Calculated properties

With optB88-vdW//rev-vdW-DF2, we obtain for an adlayer of cod on Ir(211) (1.09 nm² cell, cod: 1,5-cyclooctadiene) (remark: not checked against measurements; a forced packing, past saturation) a mean adsorption energy per adsorbate at 3.7 per nm² (negative values mean binding) of -1.64 eV.

With optB88-vdW//rev-vdW-DF2, we obtain for an adlayer of CH3 on Si-terminated hexagonal MoSi2(10-11) (1.07 nm² cell) (remark: not checked against measurements; the surface itself rearranges) a mean adsorption energy per adsorbate at 8.4 per nm² (negative values mean binding) of -2.21 eV, a mean adsorption energy per adsorbate at 9.4 per nm² (negative values mean binding) of -2.11 eV and a mean adsorption energy per adsorbate at 11.2 per nm² (negative values mean binding) of -1.91 eV.

With optB88-vdW//rev-vdW-DF2, we obtain for an adlayer of 1,5-cyclooctadiene on the Ru(0001) surface (1.59 nm² cell, cod: 1,5-cyclooctadiene) (remark: not checked against measurements; lies above a mixture of thinner and denser layers in rev-vdW-DF2) a mean adsorption energy per adsorbate at 2.5 per nm² (negative values mean binding) of -1.69 eV.

Calculations on CH3 adlayer on the Si/Ti-terminated Ti5Si3(0001) surface (1.44 nm² cell) with RPBE//rev-vdW-DF2 (remark: not checked against measurements; its magnetic state may differ from rev-vdW-DF2's) yield a mean adsorption energy per adsorbate at 2.8 per nm² (negative values mean binding) of -2.20 eV, a mean adsorption energy per adsorbate at 4.2 per nm² (negative values mean binding) of -1.88 eV and a mean adsorption energy per adsorbate at 9.7 per nm² (negative values mean binding) of -1.19 eV.

With rev-vdW-DF2, we obtain for NO adsorbed on Ru/Si-terminated CsCl-type RuSi(110) (0.97 nm² cell) (remark: not checked against measurements; at best metastable in rev-vdW-DF2; a forced packing, past saturation) a mean adsorption energy per adsorbate at 16.5 per nm² (negative values mean binding) of -0.74 eV.

With optB88-vdW//rev-vdW-DF2, we obtain for an adlayer of iPr-dad on Si-terminated CoSi2(111) (1.49 nm² cell, iPr-dad: 1,4-diisopropyl-1,4-diazabutadiene) (remark: not checked against measurements; a forced packing, past saturation) a mean adsorption energy per adsorbate at 2.7 per nm² (negative values mean binding) of -1.11 eV and a mean adsorption energy per adsorbate at 3.4 per nm² (negative values mean binding) of 1.13 eV.

With RPBE//rev-vdW-DF2, we obtain for NH3* on Ni(111) (0.85 nm² cell) (remark: not checked against measurements) a mean adsorption energy per adsorbate at 1.2 per nm² (negative values mean binding) of -0.47 eV, a mean adsorption energy per adsorbate at 2.4 per nm² (negative values mean binding) of -0.36 eV, a mean adsorption energy per adsorbate at 3.5 per nm² (negative values mean binding) of -0.25 eV, a mean adsorption energy per adsorbate at 4.7 per nm² (negative values mean binding) of -0.18 eV and a mean adsorption energy per adsorbate at 5.9 per nm² (negative values mean binding) of -0.01 eV.

With RPBE//rev-vdW-DF2, we obtain for CO-covered Si/Ti-terminated C54-TiSi2(131) (a < b < c setting) (1.11 nm² cell) (remark: not checked against measurements; the surface itself rearranges; a forced packing, past saturation) a mean adsorption energy per adsorbate at 14.5 per nm² (negative values mean binding) of -0.10 eV.